First-principles data

| Formula | System | Theory | Remark | Result |
|---|---|---|---|---|
| P21/c monoclinic phase of HfO2 with Al dopants on 9.38% of cation sites and P co-dopants on 9.38% | stress-free, one quasi-random Hf26Al3P3O64 cell | LDA | not checked against measurements | calculated band gap (counting any defect levels) 3.8 eV |
| h-BN-like ZnO with 8.33% Co substitution on the cation sublattice, layers constrained to be planar | stress-free, one quasi-random Zn44Co4O48 cell | HSE06 on r2SCAN+rVV10 geometries | this method missed its lab check; a structure has almost no gap, so the k-mesh may be too coarse | calculated band gap (counting any defect levels) 2.2 eV |
| layered hexagonal (held flat) AlN with Hf on 6.25% of the cation sites and compensating vacancies on 2.08% of the cation sites | clamped to the wurtzite phase's (0001) plane at +3% biaxial strain, one quasi-random Al44Hf3N48 cell | HSE06 on r2SCAN+rVV10 geometries | this method missed its lab check | calculated band gap (counting any defect levels) 4.0 eV |
| polar orthorhombic (Pca21) Hf0.5Zr0.5O2 with Lu on 6.25% of the cation sites and compensating vacancies on 1.56% of the O sites | (001) film at -2% biaxial strain, one quasi-random Hf15Zr15Lu2O63 cell, uniform polarization reversal with oxygen crossing the cation planes, through Pbcm | HSE06 on r2SCAN+rVV10 geometries | - | calculated band gap (at the transition state) 4.6 eV |
| rutile TiO2 with 1 Ti replaced by Pb and 2 O by F in a supercell of 16 formula units | lowest arrangement found, stress-free, space group C2 | DD-PBE0 on r2SCAN+rVV10 geometries | not checked against measurements; the rutile cell can't hold a distortion that may lower it | calculated band gap 1.8 eV |
| selenium-substituted Zn0.67Mg0.33O in the wurtzite structure at an anion-site concentration of 8.33% | stress-free, one quasi-random Zn32Mg16O44Se4 cell | HSE06 on r2SCAN+rVV10 geometries | this method missed its lab check | calculated band gap (counting any defect levels) 2.8 eV |
| polar orthorhombic HfO2 (space group 29) with cation-site Gd at 6.25% and compensating O vacancies on 1.56% of the O sublattice | clamped to the polar phase's (111) plane at +2% biaxial strain, in its own lowest orientation, one quasi-random Hf30Gd2O63 cell | HSE06 on r2SCAN+rVV10 geometries | not checked against measurements; 4f levels left out | calculated band gap (counting any defect levels) 5.0 eV |
| Pca2₁ Hf0.5Zr0.5O2 with 6.25% Sc on cation sites and 3.12% Cl on anion sites | stress-free, one quasi-random Hf15Zr15Sc2O62Cl2 cell, uniform polarization reversal with oxygen crossing the cation planes, through Pbcm | HSE06 on r2SCAN+rVV10 geometries | - | calculated band gap (at the transition state) 5.4 eV |
| HfO2 (polar orthorhombic, No. 29) doped with Sr and Mo on 6.25% and 6.25% of the cation sites respectively | stress-free, one quasi-random Hf28Sr2Mo2O64 cell | HSE06 | not checked against measurements | calculated band gap (counting any defect levels) 3.5 eV |
| zinc blende GaN with Be on 8.33% of the cation sites and Ge on 8.33% of the cation sites | stress-free, one quasi-random Ga40Be4Ge4N48 cell | LDA | the same calculation in HSE06 missed its lab check | calculated band gap (counting any defect levels) 2.0 eV |
| Ca-Nb co-doped Pbcn HfO2 (3.12 cat.% Ca, 6.25 cat.% Nb) | stress-free, one quasi-random Hf29Nb2CaO64 cell | HSE06 on r2SCAN+rVV10 geometries | not checked against measurements | calculated band gap (counting any defect levels) 5.2 eV |
| polar orthorhombic HfO2 (space group 29) with cation-site Lu at 6.25% and compensating O vacancies on 1.56% of the O sublattice | clamped to the polar phase's (001) plane at -2% biaxial strain, in its own lowest orientation, one quasi-random Hf30Lu2O63 cell | HSE06 on r2SCAN+rVV10 geometries | not checked against measurements | calculated band gap (counting any defect levels) 5.0 eV |